[PBEsol] Zr3PdAu2Zn3 intermetallic [P-62m, No. 189], neutral interstitial hydrogen atom, 27-atom host supercell: density of states within about 0.4 eV of the Fermi level = 0.638 states/eV per atom